A random alloy of Pd0.254Co0.746 (space group Fm-3m) was studied in DFT-r2SCAN, where its mixing energy equals 62.2 meV/atom, its interaction parameter equals 0.328 eV per shared site, its net spin moment equals 1.50 μB/atom, its density equals 9.83 g/cm³ and its volume above Vegard's law equals 1.6 %.
The (001) surface of CaPd2Ge2 (space group I4/mmm, no. 139) (top layer Ca, then Ge and, on the other side, top layer Ge, then 2 Pd) was studied in DFT-r2SCAN, where its mean surface energy equals 1.07 J/m² and its mean tensile surface stress averaged over directions equals 0.1 N/m.
Within DFT-r2SCAN, the Y-Y pair (Y_Ti–Y_Ti) in anatase TiO2 (remark: the host may rearrange around Y_Ti–Y_Ti(+1); the host may rearrange around Y_Ti(+1)) is found to have a binding energy (positive if they attract) (Y_Ti(0) + Y_Ti(+1) → Y_Ti–Y_Ti(+1)) of -0.03 eV.
Within r2SCAN with HSE06 band edges, Mg on the Ca site (Mg_Ca) in CaH2P2O7 (space group C2/c, no. 15) (at the allowed chemical potentials that minimize its formation energy) is found to have a formation energy with Fermi level in mid gap of 0.38 eV.
Ag vacancy in AgHg2BS4 (space group Pmn21) was studied in DD-RSH-CAM (remark: further charges may be stable), where its transition level above valence band (+3/+1) equals 0.44 eV, its transition level below conduction band (+3/+1) equals 1.44 eV, its transition level above valence band (+1/-1) equals 0.51 eV and its transition level below conduction band (+1/-1) equals 1.37 eV.
Within r2SCAN with HSE06 band edges, Bi2Al4O9 (space group Pbam) is found to have a p type limit above valence band of 0.61 eV and a n type limit below conduction band of 0.81 eV.
Within r2SCAN+rVV10, the (001) surface of KP (space group P2_12_12_1, no. 19) (top layer K, then P, from the bulk band edges) (remark: The ionisation energy lies outside the usual range, so it may be wrong) is found to have an electron affinity of 0.26 eV.
Within DFT-r2SCAN, a random alloy of Sr0.933Ag0.067O (space group Fm-3m) is found to have a mean sizes of spin moments in atomic spheres (Ag) of 0.31 μB.